Simulation summary

Crystal & System & Theory & Remark & Result \\
\hline
Langmuir–Hinshelwood step cyclo[C(CHCH2)CHCHCHCHCH](a) + O(a) → cyclo[C(CHCH)CHCHCHCHCH](a) + OH(a) over Mo(110) & - & optB88-vdW//rev-vdW-DF2 & not checked against measurements & reaction energy (each species adsorbed separately) 0.89 eV \\
*SiH2Br → *SiH2 + *Br on TaSi2(10-12) (Si-terminated) & - & RPBE//rev-vdW-DF2 & not checked against measurements & reaction energy (each species adsorbed separately) -0.40 eV \\
Ru(0001) (clean surface) & reaction CoCp(CO)2 → Co(C5H5)(CO)* + CO* (CoCp(CO)2 = dicarbonyl(cyclopentadienyl)cobalt) at a full inhibitor layer of acetylacetone (enol) (bound by Hacac → C5H7O2* + ½ H2; 2.5 per nm²), 1.57 nm² surface unit cell & rev-vdW-DF2//r²SCAN+rVV10 & not checked against measurements; the inhibitors move aside, over an unknown barrier & reaction energy (from the separated reactants to the adsorbed products) -1.49 eV \\
NH2/NH-terminated amorphous Si3N4 (4.3 NH2/nm², 4.3 NH/nm²) & reaction APTES → C9H22NO3Si* + H* (by N-H scission, opening one of the surface's Si-N bonds; APTES = (3-aminopropyl)triethoxysilane), 1.16 nm² surface unit cell & rev-vdW-DF2//r²SCAN+rVV10 & not checked against measurements; its edge-sharing tetrahedra may be unusually reactive; one patch of a glass that a learned potential made; the slab has a lower form & reaction energy (from the separated reactants to the adsorbed products, with the surface annealed) -1.07 eV \\
bare W(110) & reaction SiH3(NSi2H6) → SiH2(NSi2H6)* + H*, 1.13 nm² cell & RPBE//r²SCAN+rVV10 & not checked against measurements & reaction energy (from the separated reactants to the adsorbed products) -4.80 eV \\
a-SiO2 with an OH site density of 4.1 sites/nm² & reaction Ru(chd)(CO)3 → Ru(chd)(CO)2* + CO (Ru(chd)(CO)3 = tricarbonyl(1,3-cyclohexadiene)ruthenium) at a full inhibitor layer of trimethoxy(propyl)silane (bound by Si(nPr)(OMe)3 + H* → SiC5H13O2* + CH4O; 2.8 per nm²), less one molecule per cell,, 1.45 nm² surface unit cell & rev-vdW-DF2//r²SCAN+rVV10 & not checked against measurements; one patch of a glass that a learned potential made; the separated products may be too high; the slab has a lower form & reaction energy (from the separated reactants to the separated products) 0.98 eV \\
Co(0001) at a terrace loading of 1.2 Cl/nm² & etch step *Co + *Cl → CoCl(g) (the Co is an adatom, and takes Cl from the terrace), surface unit cell of 0.84 nm² & r²SCAN+rVV10 & not checked against measurements & reaction energy (to the adsorbed products, before desorption) 0.16 eV \\
otherwise hydrogen-terminated Si(110) surface & reaction BH3(g) → BH2* + H* (dissociative adsorption) at two bonded surface atoms (bare Si and bare Si), surface cell area 1.25 nm² & r²SCAN+rVV10 & not checked against measurements & reaction energy (from the separated reactants to the product) -2.23 eV \\
reaction Mo(N(CH3)2)2(NH2)* → Mo(N(CH3)2)(NH2)* + N(CH3)2* on Mo/N-terminated β-Mo2N(001) & - & r²SCAN+rVV10//rev-vdW-DF2 & this method puts whole depositions too far uphill & reaction energy (each species adsorbed separately) -0.16 eV \\
loss of one H atom from adsorbed CH2CHCH to the surface, forming CHCHCH* and H*, on Al-terminated CuAl2(001) (θ phase) & - & optB88-vdW//rev-vdW-DF2 & not checked against measurements & reaction energy (each species adsorbed separately) 0.14 eV \\
Al–I bond scission of AlI* to Al* + I* over Cu(111) & - & RPBE//rev-vdW-DF2 & this method puts whole depositions too far uphill & reaction energy (each species adsorbed separately) 0.70 eV \\
clean TiN(100) surface & reaction Ru(chd)(CO)3 → C9H7O3Ru* + H* (by C-H scission, on the surface's metal atoms; Ru(chd)(CO)3 = tricarbonyl(1,3-cyclohexadiene)ruthenium) at a full inhibitor layer of bis(dimethylamino)dimethylsilane (bound by SiMe2(NMe2)2 → SiC4H12N* + C2H6N*; 1.1 per nm²), less one molecule per cell,, 1.78 nm² surface unit cell & rev-vdW-DF2//r²SCAN+rVV10 & not checked against measurements; other bonds change too & reaction energy (from the separated reactants to the adsorbed products) 0.01 eV \\
*SiClF → *SiF + *Cl on CoSi2(111) (Si-terminated) & - & rev-vdW-DF2 & not checked against measurements & reaction energy (each species adsorbed separately) 0.09 eV \\
fragmentation of surface-bound SiCl3N(C(CH3)(NCH3))(CH3) into SiCl3 and N,N'-dimethylacetamidinate (Me-amd) adsorbates on IrSi(011) with silicon termination (lattice constants b < a < c) & Me-amd: N,N'-dimethylacetamidinate & rev-vdW-DF2 & not checked against measurements; a lower, chelated state may have been missed & reaction energy (each species adsorbed separately) -1.58 eV \\
a-HfO2 with an OH site density of 6.7 sites/nm² & reaction O-H* + HfCl4 → O-HfCl3* + HCl at a full inhibitor layer of butylphosphonic acid (bound by BuPO3H2 + OH* → PC4H10O3* + H2O; 3.3 per nm²), 1.19 nm² surface unit cell & rev-vdW-DF2//r²SCAN+rVV10 & not checked against measurements; one patch of a glass that a learned potential made & reaction energy (from the separated reactants to the adsorbed products) -0.24 eV; reaction energy (from the separated reactants to the separated products) -0.51 eV \\
elementary step cyclo[CH(SiCl3)CHCHCHCH]* ⟶ cyclo[CH(SiCl2)CHCHCHCH]* + Cl* on the Ru/Si-terminated (110) facet of RuSi in the CsCl structure & - & rev-vdW-DF2 & not checked against measurements & reaction energy (each species adsorbed separately) -0.78 eV \\
H abstraction from adsorbed 1,3-CHD by the Rh(211) surface to form cyclo[CH2CHCHCHCHCH]* and H* & chd: 1,3-cyclohexadiene & rev-vdW-DF2 & not checked against measurements & reaction energy (each species adsorbed separately) -0.32 eV \\
elementary step SiIN(CH3)2* + * → N(CH3)2* + SiI* on Si-terminated TiSi2(111) in the C54 phase & - & RPBE//rev-vdW-DF2 & not checked against measurements & reaction energy (each species adsorbed separately) 0.25 eV \\
a-Al2O3 with an OH site density of 7.2 sites/nm² & reaction C4H11O3Si* + H* → C4H10 + H2O3Si* at a full inhibitor layer of butyltrihydroxysilane (bound by Si(nBu)(OH)3 + OH* → SiC4H11O3* + H2O; 3.6 per nm²), 1.11 nm² surface unit cell & optB88-vdW//r²SCAN+rVV10 & r2SCAN+rVV10 missed its lab check on layers' densities and losses; one patch of a glass that a learned potential made; the slab has a lower form & reaction energy (to the adsorbed products) -0.46 eV; reaction energy (to the separated products) 0.10 eV; desorption energy of the gaseous product 0.56 eV \\
conversion of ZnCl* + H* to Zn* + HCl* over the iridium (111) surface & - & r²SCAN+rVV10//rev-vdW-DF2 & this method puts whole depositions too far uphill & reaction energy (each species adsorbed separately) 1.55 eV \\
amorphous Si2N2O & reaction Si-N + NH3 → Si-NH2 + H-N of one molecule with one Si-N bond, at one 1.79 Å bond picked for a low transition state, with the attacked Si bonded to 4 N, and the leaving N to 3 Si at angles of 93° and 156° to the bond & r²SCAN on r²SCAN+rVV10 geometries & the same calculation in r2SCAN+rVV10 missed its lab check on reaction energies; a learned potential made the glass & reaction energy (from the free gas and the empty glass, negative if favourable) -0.32 eV \\
the reaction Mo(N(CH3)2)2* → Mo(N(CH3)2)* + N(CH3)2* on Si-terminated Mo3Si(110) & - & optB88-vdW//rev-vdW-DF2 & this method puts whole depositions too far uphill & reaction energy (each species adsorbed separately) 0.34 eV \\
otherwise H-covered 4H-SiC(000-1) with bilayer steps & reaction SiH3* + H* → SiH2* + H2(g) (elimination from an adsorbed fragment; the group's H leaves with the other site's H) at two neighbouring atoms of a step's edge (Si-SiH3 and Si-H), 2.62 nm² cell & rev-vdW-DF2//r²SCAN+rVV10 & not checked against measurements & reaction energy (to the separated products) 1.36 eV; reaction energy (to the adsorbed products, before desorption) 1.29 eV; desorption energy of the gaseous product 0.07 eV \\
dissociation of adsorbed AlH3F into adsorbed AlH3 and F on the Al/Ir-terminated IrAl(110) surface & - & RPBE//rev-vdW-DF2 & this method puts whole depositions too far uphill; a bond is so stretched that an adsorbate may be little more than its pieces & reaction energy (each species adsorbed separately) 1.07 eV \\
*SiHCl → *SiCl + *H over Ni(111) & - & RPBE//rev-vdW-DF2 & not checked against measurements & reaction energy (each species adsorbed separately) -0.75 eV \\
*Si2H6 + *Br → *SiH3SiH2 + *HBr on MoSi2(10-11) (hexagonal, Si-terminated) & - & rev-vdW-DF2 & not checked against measurements; the surface itself rearranges; a bond is so stretched that an adsorbate may be little more than its pieces & reaction energy (each species adsorbed separately) 0.45 eV \\
reaction BC* → B* + C* on Al/Co-terminated CoAl(110) & - & RPBE//rev-vdW-DF2 & not checked against measurements & reaction energy (each species adsorbed separately) -0.52 eV \\
reaction SiH2Cl* → SiHCl* + H* on Si-terminated ZrSi2(021) (axes c < a < b) & - & optB88-vdW//rev-vdW-DF2 & not checked against measurements & reaction energy (each species adsorbed separately) -0.22 eV \\
a-Ta2O5 with an OH site density of 4.7 sites/nm² & reaction O-H* + Ru(C6H6)(chd) → O-Ru(C6H6)(chd·H)* (Ru(C6H6)(chd) = (benzene)(1,3-cyclohexadiene)ruthenium), 1.27 nm² surface unit cell & HSE06-D3(BJ)//r²SCAN+rVV10 & not checked against measurements; one patch of a glass that a learned potential made; the path runs on past a lower product; the slab has a lower form & reaction energy (from the separated reactants to the adsorbed products) -0.90 eV \\
fluorinated rutile GeO2(110), with 5.6 terminal F and 5.6 bridging F per nm² & etch step *GeF2 + HF(g) → *GeF2-F + H (on 1 O) (HF splitting its H-F bond), at a site with one Ge that starts bonded to O at 1.84, O at 1.84, O at 1.86, O at 1.86, F at 1.92 and F at 1.92 Å, 1.07 nm² cell & rev-vdW-DF2//r²SCAN+rVV10 & not checked against measurements; other bonds change too; sensitive to the slab's thickness; the product isn't quite the equation's & reaction energy (from the separated reactants to the product) 1.54 eV \\
δ-Ni2Si(100) (axes b < a < c), Ni-terminated: cyclo[CH(SiI2)CHCHCHCH]* → cyclo[CH(SiI)CHCHCHCH]* + I* & - & RPBE//rev-vdW-DF2 & not checked against measurements & reaction energy (each species adsorbed separately) -0.33 eV \\
decomposition of CH3NH2* into CH2NH2* and H* over Ni/Si-terminated NiSi(010) (lattice constants ordered b < a < c) & - & r²SCAN+rVV10//rev-vdW-DF2 & not checked against measurements & reaction energy (each species adsorbed separately) -0.59 eV \\